Simulation summary

SnCa2F8 (C2/m, #12), keeping the Sr2SnF8 lattice / DFT-HSE06 / calculated VBM–CBM gap: 6.89 eV
Zr2NbN (P63/mmc) / DFT-PBEsol / calculated VBM–CBM gap: 0.00 eV
AlAgRb2I6 (Fm-3m, #225) / DFT-PBEsol / calculated VBM–CBM gap: 0.00 eV
Ti4C3 (R3m, #160), keeping the Mo4C3 lattice / DFT-PBEsol / calculated VBM–CBM gap: 0.00 eV
ordered Ti0.4Zr0.6S0.8Se1.2 (P3m1, #156) / DFT-PBEsol / calculated VBM–CBM gap: 0.00 eV
Au3PSe4 (Pmn21, #31) / GW (G0W0@r2SCAN) / calculated VBM–CBM gap: 0.87 eV
CaCuRuSi2 (I-4m2) / DFT-HSE06 / calculated VBM–CBM gap: 0.00 eV
ordered AlP0.8As0.2 (I-4, #82), P = 1 GPa / RS-DDH / calculated VBM–CBM gap: 2.19 eV
ordered LuBr0.5Cl0.5I2 (Pm, #6) / HSE06+D3(BJ) / calculated VBM–CBM gap: 3.35 eV
InLaGe2 (P-3m1, #164) / DFT-HSE06 / calculated VBM–CBM gap: 0.00 eV
Cd2SnSiBi4 (I-4) / HSEsol+SOC / calculated VBM–CBM gap: 0.00 eV
InAgTiZr (P4mm, #99), keeping the ZrTiCuIn lattice / DFT-PBEsol / calculated VBM–CBM gap: 0.00 eV